Simulation summary

[r2SCAN+rVV10] single adatom of Cu on Al(111) with one quarter of its top-layer sites taken by Mg (remark: the added element's arrangement is assumed): minimum adatom–Al distance in the ground-state adsorption geometry = 2.35 Å, height h at the preferred adsorption site, above the top atom of the clean surface = 1.20 Å, Hirshfeld spin moment (absolute value) of the adsorbed atom at its global-minimum adsorption site = 0.00 μB